First-principles data

Compound, Symmetry, Theory, Lowest ω_opt(Γ) (< 0 if imaginary) [cm-1]
hafnium zirconium silicide HfZrSi2, "P2_1/m, monoclinic", PET-OMat-S (machine-learned potential), 114.7